DFT results

A15 V3Ga (space group #223) by DFT-PBE (remark: doubtful: it includes the strain energy of another functional's geometry) → heat of formation -0.18 eV/atom
YGaN2 (space group #115) by DFT-PBE → calculated smallest direct gap 1.662 eV
ordered Mg0.5Zn0.5O (space group #156), P3m1 order with 17% unlike pairs by r2SCAN+D3(BJ) (remark: doubtful: it includes the strain energy of another functional's geometry) → heat of formation -2.26 eV/atom
ordered Si0.5Ge0.5 (space group #119), -2.4% biaxial strain in the (001) plane, other dimensions held by GFN1-xTB (tight binding) → strain-induced change in total energy 16.04 meV per atom, average in-plane normal stress (+ tensile, − compressive) -4.927 GPa
ordered Hf0.5Ti0.5Br2.5Cl1.5 (space group #1), -3% biaxial strain in the (001) plane by PET-OMAD-S+D3(BJ) (machine-learned potential) → volume 25.9 A^3/atom
HfTa4C5 (space group #12) by PET-MAD-S 1.6 (machine-learned potential) → volume 11.3 A^3/atom
α-CaH2, -2.4% biaxial strain in the (010) plane, other dimensions held by DFT-PBE → total (electronic + ionic) dielectric constant 10.8
Ba2La2MnO6 (space group #139), -1% uniaxial strain along [110] by PW91 → maximum local spin moment 3.605 μB
Cr3NbO7 (space group #2) by DFT-r2SCAN → magnetic moment 0.82 μ_B/atom
CsCdF2I (space group #47), +0.5% biaxial strain in the (001) plane by PBE+D3(BJ) → CBM effective mass 0.35 m_e
ScBiFe2O6 (space group R3), +4.5% biaxial strain in the (0001) plane by PET-OMat-S (machine-learned potential) → volume 12.7 A^3/atom
rutile VO2, +1.5% biaxial strain in the (110) plane by CHGNet 0.3.0 (machine-learned potential) (remark: doubtful: it relaxed to a cell whose proportions differ from the given one's by over 8%) → strain-induced change in total energy 5.898 meV per atom, average in-plane normal stress (+ tensile, − compressive) 6.291 GPa
Fe2Co (space group #155), -0.75% biaxial strain in the (0001) plane by PET-MAD-S 1.6 (machine-learned potential) → volume 9.7 A^3/atom
Ga3Al3AsP5 (space group #1) by GFN1-xTB (tight binding) → volume 22.0 A^3/atom
ordered GaAs0.5Sb0.5 (space group #25) by SevenNet-0+D3(BJ) (machine-learned potential) → volume 25.6 A^3/atom
WMoSe4 (space group P-3m1) by rev-vdW-DF2 → volume 20.6 A^3/atom